{"formula": "Rb₂CaCl₄", "sg": "I4/mmm", "xc": "vdW-DF-cx", "average volume per atom [Å^3/atom]": 32.2}
{"formula": "ZrMoS₂Te₂", "sg": "P6̄m2", "xc": "r2SCAN", "DOS within ~0.2 eV of E_F [states/eV per atom]": 0.531, "largest local magnetic moment (spin contribution) [μB]": 0.000}
{"formula": "BaGa₂Te₄", "sg": "Cccm", "xc": "HSE06", "remark": "without LO-TO splitting", "highest-frequency Γ mode without LO–TO splitting [cm-1]": 239}
{"formula": "Sn₂Ge₂STe₃", "sg": "R3m", "case": "-1.5% biaxial strain in the (0001) plane", "xc": "LAK", "calculated lowest direct band-gap energy E_dir [eV]": 0.725}
{"formula": "HfS2", "sg": "R-3m", "xc": "r²SCAN+rVV10", "lowest Γ-point phonon frequency excluding acoustic modes (imaginary reported as negative) [cm-1]": 156.3}
{"formula": "TiSnPtSe₆", "sg": "P3m1", "case": "+3.6% biaxial strain in the (0001) plane", "xc": "rev-vdW-DF2", "DOS within ~0.2 eV of E_F [states/eV per atom]": 0.339, "energy relative to the unstrained structure [meV atom⁻¹]": 23.57, "mean in-plane normal stress in the tension-positive convention [GPa]": 4.198}
{"formula": "Cd2HgZnTe4", "sg": "P-4m2", "xc": "DD-r²SCANH", "calculated energy band gap [eV]": 1.30}
{"formula": "GaBP₂", "sg": "P4̄m2", "xc": "PBEsol", "average volume per atom [Å^3/atom]": 15.5}
{"formula": "MgPtPdSi", "sg": "F4̄3m", "xc": "SCAN+rVV10", "DOS within ~0.2 eV of E_F [states/eV per atom]": 0.365, "avg. Fermi velocity v_F [10⁵ m/s]": 8.666}
{"formula": "Li7O2I3", "sg": "I4/mmm", "xc": "HSE06+BSE", "refractive index at 589 nm including excitonic effects": 2.204}
{"formula": "TaRuCoCu", "sg": "F4̄3m", "xc": "PBEsol", "elastic constant C44 [GPa]": 114.2, "free-carrier plasma energy averaged over all directions [eV]": 4.168, "direction-averaged ρλ [10⁻¹⁶ Ω m²]": 7.066, "isotropic Poisson ratio (VRH)": 0.393}
{"formula": "CaZnSSe", "sg": "Pmm2", "xc": "r2SCAN", "D_calc [g/cc]": 3.383, "mean distance to the closest neighbouring atom [Å]": 2.495, "unit-cell edge length a [Å]": 4.100, "lattice parameter b [Å]": 4.209, "length of lattice vector c [Å]": 6.159, "mean distance d_avg of the 4 nearest atoms from the Ca site [Å]": 2.744}